Computed values

[CHGNet 0.3.0+D3(BJ) (machine-learned potential)] Cs2KMoBrF5 [I4mm, #107], +3% biaxial strain parallel to (001), zero out-of-plane strain: energy relative to the unstrained cell = 6.476 meV/atom, mean in-plane stress, positive in tension = 1.412 GPa